First-principles data

A surface Ru atom (bonded to H and 9 Ru, and to Si of the adsorbate; 0.1 Å above the adsorbate-free surface's top heavy atom; one of 2 alike) beside reacted SiH3 (split into SiH (on Ru) and 2 × H (on Ru)) on clean Ru(0001) (at a coverage of 0.99/nm²) was studied in r2SCAN on r2SCAN+rVV10 geometries (remark: other products may be lower), where its ground-state Bader charge of Ru equals -0.19 e and its net Bader charge of the core-ionized ruthenium atom, core-hole charge included equals -0.46 e.
A surface Ru atom (bonded to 2 H, 6 Al and 4 Ru; 0.1 Å above the adsorbate-free surface's top heavy atom) beside intact adsorbed H2 on bare RuAl(110) surface (at a coverage of 1.00/nm²) was studied in r2SCAN on r2SCAN+rVV10 geometries (remark: partly dissociated, with a bond stretched by over 18%), where its ground-state Bader charge of Ru equals -1.65 e and its net Bader charge of the core-ionized ruthenium atom, core-hole charge included equals -1.55 e.